| Compound | Space group | Theory | Result |
|---|---|---|---|
| ErNiSn4 | Cmmm | DFT-r2SCAN | density ρ 8.48 g/cm3; energy relative to competing phases 61 meV atom⁻¹; total DOS at the Fermi energy 0.37 per eV per atom |
| GaPd₂Ca₂ | #15 | Meep, on r²SCAN | extinction ratio of the wire grid at 193 nm 7.2 dB; wire-grid transmission for the passed polarisation at 193 nm 20 % |
| Ta₃NdO₉ | #11 | DFT-r2SCAN | clamped-ion permittivity ε∞ computed with the r2SCAN functional 4.86 |
| YB₂C₂ | #127 | DFT-r2SCAN | density ρ 4.39 g/cm3; energy relative to competing phases -48 meV atom⁻¹; cohesive energy Ec 6.88 eV atom⁻¹; total DOS at the Fermi energy 0.18 per eV per atom |
| PdBa₂Li | #194 | DFT-r2SCAN | r2SCAN resistivity of a square wire of width 8 nm at 300 K, including any spin-orbit correction 71.5 uOhm cm; Drude relaxation time at 300 K (r2SCAN, with any spin-orbit correction) 7.4 fs; phonon-limited resistivity at 77 K from the Ziman formula (r2SCAN, including any spin-orbit correction) 17.87 uOhm cm; unscreened plasma frequency ωp from the r²SCAN functional 2.88 eV; d ln ρe-ph/dT at T = 300 K (r2SCAN, SOC-corrected where applicable) 0.344 % per K; ρ_max/ρ_min over directions (r2SCAN, SOC-corrected where applicable) 1.40 |
| dizirconium silicide (Zr₂Si) | #140 | DFT-r2SCAN | width of the hyperbolic energy window 0.00 eV; chroma C* 4; lightness L* 76; a* (CIE 1976 L*a*b*) 4; yellowness (b*) 1; plasma energy (minimum over polarisation directions) 2.86 eV |
| AlLa₅Si₂O₁₃ | #11 | DFT-HSE06 | calculated band-gap energy 6.13 eV |
| InHgCuTe₃ | #20 | DFT-r2SCAN | shear modulus G 18 GPa; E-modulus 49 GPa |